Computed values

HSE06 hybrid DFT run on Pb3Ge5Se2Te6 (Cm), -1% uniaxial strain along [100] finished: calculated smallest direct gap = 0.770 eV
HSE06+D3 run on Br₆PdS₂ (P-1, No. 2) (remark: doubtful: it relaxed to a cell whose proportions differ from the given one's by over 8%) finished: cell volume per atom = 30.5 A^3/atom
sX-LDA run on HfO₄Pt (Cmmm, No. 65), relaxed from Cmmm (remark: doubtful: it includes the strain energy of another functional's geometry) finished: relative energy E_rel (reference: I41md structure) = -18.85 meV/atom
rev-vdW-DF2 run on Br₆Li₂Sn (P-31m, No. 162) finished: E_f = -1.31 eV per atom
HSE06 hybrid DFT run on Cd₃MgSeTe₃ (Amm2, No. 38) finished: calculated smallest direct gap = 1.564 eV, directionally averaged hole effective mass (harmonic mean) = 0.306 mₑ
BEEF-vdW run on ordered InP₀.₃₇₅Sb₀.₆₂₅ (P3m1, No. 156) finished: calculated band-gap energy = 0.00 eV
HSE06 hybrid DFT run on CsKOsO4 (I-4) finished: calculated band-gap energy = 2.50 eV
PET-MAD-S 1.6 (machine-learned potential) run on ZrTi3B2 (P-1), -1.5% biaxial strain in the (100) plane finished: cell volume per atom = 13.9 A^3/atom
SevenNet-0 (machine-learned potential) run on Y2Nb2SiO9 (C2/m) finished: cell volume per atom = 12.5 A^3/atom
vdW-DF-cx run on MnSe₂Te₂Zn₃ (Cmm2, No. 35) (remark: not the ground state) finished: directionally averaged hole effective mass (harmonic mean) = 0.278 mₑ, highest spin magnetic moment among all atomic sites = 3.978 μ_B
MACE-MPA-0 (machine-learned potential) run on CdNiSc₂ (P4/mmm, No. 123) finished: Voigt–Reuss–Hill shear modulus = 37.48 GPa, Young's modulus E in the Hill approximation = 96.60 GPa, C11 = 131.9 GPa, C12 = 49.53 GPa, C13 = 59.57 GPa, C33 = 92.01 GPa
rVV10 run on Al₃Cu₄ (I4/mmm, No. 139), under uniaxial strain of +1% in the [001] direction finished: near-Fermi-level density of states (DOS, window half-width ≈ 0.2 eV) = 0.202 states/eV per atom